Simulation summary

- orthorhombic HfO2 (hafnium oxide) (space group Pca21), H_i-Mg_Hf associate, charge 0, spin 1/2, about C1 symmetry, nucleus: O with 2 Hf at 2.00 to 2.09 Å and 1 Mg at 2.13 Å, 2.64 Å from the atom with the most spin: PBEsol on HSE06 geometries (remark: this charge is never the stable one; the electron may be partly the host's own) isotropic ¹⁷O hyperfine coupling a -8.12 MHz, axial ¹⁷O hyperfine coupling b (A∥ = a + 2b) -17.7 MHz, quadrupole coupling eQVzz/h of ¹⁷O -0.12 MHz, net spin on the atom (in its Voronoi cell) 0.114 electrons
- cubic RuAl (ruthenium aluminide) (space group Pm-3m), Pt randomly substituted for Ru, concentration 24% on the ruthenium sublattice, 11.8 per 100 sites overall: LDA on PBEsol geometries density of states at the Fermi level 0.52 states/(eV atom)
- gaseous AlCl2(NCO), name: dichloro(isocyanato)aluminium: G0W0@ωB97X-D3(BJ)//ωB97X-D3(BJ) binding energy of occupied level 1 (counted from the highest, with levels of like energy grouped) 11.8 eV
- In vacancy near the Al2O3/As-terminated In0.5Ga0.5As(001) interface, 5.4 Å toward the In0.5Ga0.5As interior from interface 2, at the lower, As-terminated (001) face of In0.5Ga0.5As against Al2O3, 4 As neighbour shell: HISS (remark: one site in one model; a metastable level in HSE06; the same calculation in HSE06 missed its lab check) transition level above valence band of In0.5Ga0.5As (0/-1) 0.24 eV
- (100)-oriented molybdenum with 15.2 × 10¹⁴ fluorine atoms/cm² added to its bare surface, recoil ejection of F from the surface, 0.79 nm² slab at 0 K, outermost F with 2 bonds to substrate Mo, launched at 4.841 eV along the outward normal, single run: r2SCAN molecular dynamics gain in potential energy (at 7.97 fs) 1.05 eV, gain in potential energy (at 17.63 fs) 2.56 eV, gain in potential energy (at 28.24 fs) 3.54 eV, gain in potential energy (at 45.9 fs) 4.07 eV, gain in potential energy (at 72.05 fs) 4.27 eV
- gallium zinc oxide (amorphous, 1 Ga per 2 Zn), Zn atom (bonded to 3 O; to 4 O without the defect; 3.92 Å from the defect) at interstitial H (charge -1; as a hydroxyl; nearest metals Zn at 2.4 Å, Zn at 2.4 Å, Zn at 2.7 Å, Zn at 2.9 Å and Ga at 3.3 Å): LAK on r2SCAN geometries (remark: such values missed their lab check; a learned potential made the glass; metals trap two of the electrons, and in HSE06 such forms are almost never as stable as charge +1; includes a lasting rearrangement of the glass) quadrupole coupling C_Q of ⁶⁷Zn 34.5 MHz
- monoclinic zirconia (space group P21/c), Nb_Zr-C_O associate, lowest-energy configuration for each charge state: HSE06 (remark: not checked against measurements) lowest principal value of the elastic dipole (positive if it expands the crystal) (charge -1, Fermi level at the valence band top) -1.3 eV, middle principal value of the elastic dipole (positive if it expands the crystal) (charge -1, Fermi level at the valence band top) -0.6 eV, highest principal value of the elastic dipole (positive if it expands the crystal) (charge -1, Fermi level at the valence band top) 3.8 eV
- cubic zinc telluride, Sc_Zn, M_tot = 0 μ_B at q = +1, M_tot = 1 μ_B at q = 0: HSE06 mass-weighted displacement ΔQ between the charge states (+1/0) 2.14 amu^½ Å, largest displacement of an atom between the charge states (+1/0) 0.06 Å